Computed values

We ran r2SCAN+U on orthorhombic LiLaNp2O8 (No. 65) and found that its mean Bader charge (Li) is 0.93 e, its mean Bader charge (La) is 2.23 e, its mean Bader charge (Np) is 2.83 e and its mean Bader charge (O) is -1.10 e.
We ran r2SCAN+rVV10 on monoclinic TlAsBr3 (No. 12) and found that its mean Bader charge (Tl) is 0.68 e, its mean Bader charge (As) is 0.69 e and its mean Bader charge (Br) is -0.45 e.
When monoclinic Y8IrZn2 (No. 12) is calculated with DFT-r2SCAN, the mean Bader charge (Y) is 1.09 e, the mean Bader charge (Ir) is -3.66 e and the mean Bader charge (Zn) is -2.52 e.
When SrSe3 (Pc) is calculated with r2SCAN+rVV10, the mean Bader charge (Sr) is 1.53 e and the mean Bader charge (Se) is -0.51 e.
When EuGdH4 (P4/mmm) is calculated with DFT-r2SCAN, the mean Bader charge (Eu) is 1.40 e, the mean Bader charge (Gd) is 1.69 e and the mean Bader charge (H) is -0.77 e.
We ran r2SCAN+rVV10 on monoclinic Rb3Ce2ZrS6 (No. 12) and found that its mean Bader charge (Rb) is 0.79 e, its mean Bader charge (Ce) is 1.83 e, its mean Bader charge (Zr) is 2.04 e and its mean Bader charge (S) is -1.34 e.
We ran DFT-r2SCAN on cubic LaAg2Sn (No. 225) and found that its mean Bader charge (La) is 1.45 e, its mean Bader charge (Ag) is -0.54 e and its mean Bader charge (Sn) is -0.37 e.
When hexagonal MnPdP (No. 189) is calculated with DFT-r2SCAN, the mean Bader charge (Mn) is 0.83 e, the mean Bader charge (Pd) is -0.12 e and the mean Bader charge (P) is -0.71 e.
We ran DFT-r2SCAN on orthorhombic Pd14AgAl (No. 38) and found that its mean Bader charge (Pd) is -0.12 e, its mean Bader charge (Ag) is -0.01 e and its mean Bader charge (Al) is 1.73 e.
When tetragonal NaPuW2O8 (No. 82) is calculated with r2SCAN+U, the mean Bader charge (Na) is 0.91 e, the mean Bader charge (Pu) is 2.29 e, the mean Bader charge (W) is 3.05 e and the mean Bader charge (O) is -1.16 e.
When orthorhombic LaRu2SiC (No. 63) is calculated with DFT-r2SCAN, the mean Bader charge (La) is 1.64 e, the mean Bader charge (Ru) is -0.31 e, the mean Bader charge (Si) is 0.03 e and the mean Bader charge (C) is -1.06 e.
When tetragonal Ag4SbS5 (No. 87) is calculated with DFT-r2SCAN, the mean Bader charge (Ag) is 0.54 e, the mean Bader charge (Sb) is 1.49 e and the mean Bader charge (S) is -0.73 e.